{"formula": "HfZrTi2Si8", "sg": "Amm2, No. 38", "case": "biaxial ε_∥ = -1%, (001) plane", "xc": "AM05", "electronic density of states near the Fermi level (within about 0.4 eV) [states/eV per atom]": 0.265}
{"formula": "BaLa2Zr", "sg": "P-6m2, No. 187", "xc": "DFT-PBE", "remark": "doubtful", "⟨v_F⟩ [10⁵ m/s]": 2.413}
{"formula": "MoSi3C4", "sg": "P3m1", "case": "+4.5% shear strain between [11-20] and [1-100]", "xc": "GFN1-xTB (tight binding)", "electronic density of states near the Fermi level (within about 0.2 eV) [states/eV per atom]": 0.401, "strain energy per atom [meV atom⁻¹]": 6.430, "tangential stress [GPa]": 4.038}
{"formula": "InGaAl5As7", "sg": "Cm, No. 8", "xc": "DFT-PBE", "cell volume per atom [Å³/atom]": 24.3}
{"formula": "Pb3HfTi2O9", "sg": "Cm", "xc": "DFT (LDA)", "remark": "doubtful: it includes the strain energy of another functional's geometry", "formation enthalpy [eV/atom]": -2.68}
{"formula": "Cd5ZnS5Se", "sg": "P31m", "xc": "DFT-r2SCAN", "C13 [GPa]": 43.78, "C33 [GPa]": 100.1, "C44 [GPa]": 16.13, "ν_VRH": 0.361, "v_L (polycrystal) [km/s]": 4.217, "transverse acoustic velocity v_T in polycrystalline form [km/s]": 1.966}
{"formula": "GaSn3", "sg": "Fm-3m, No. 225", "xc": "PET-OMat-S (machine-learned potential)", "formation enthalpy [eV/atom]": 0.06}
{"formula": "Zn2SSe", "sg": "P-4m2, No. 115", "case": "biaxial ε_∥ = +0.75%, (001) plane", "xc": "DFT-r2SCAN", "out-of-plane strain normal to (001) [%]": -0.901}
{"formula": "Mn2NiSi", "sg": "I-4m2", "xc": "DFT-PBE", "remark": "doubtful", "electronic density of states near the Fermi level (within about 0.2 eV) [states/eV per atom]": 0.862, "⟨v_F⟩ [10⁵ m/s]": 1.697, "spin polarisation near the Fermi level [%]": 3.53, "highest spin magnetic moment among all atomic sites [μ_B]": 1.869}
{"formula": "BaSrZr2O6", "sg": "Amm2, No. 38", "case": "uniaxial strain ε = -2.4% along [001]", "xc": "DFT-PBEsol", "cell volume per atom [Å³/atom]": 14.2}
{"formula": "MgGeO3", "sg": "C2/m, No. 12", "case": "biaxial ε_∥ = +2%, (001) plane", "xc": "DFT-PBEsol", "unit cell dimension a [Å]": 12.88, "length of lattice vector b [Å]": 3.098, "c [Å]": 5.750, "theoretical density [g cm⁻³]": 4.287, "mean nearest-neighbour distance [Å]": 1.812, "minimum first-shell coordination distance d_min of Mg [Å]": 2.020, "experiment": "unstrained MgGeO3 (ilmenite, R-3): density 4.97 g/cm³"}
{"formula": "Hg2STe", "sg": "P3m1, No. 156", "case": "biaxial ε_∥ = -2%, (0001) plane", "xc": "DFT-r2SCAN", "out-of-plane strain normal to (0001) [%]": 1.735}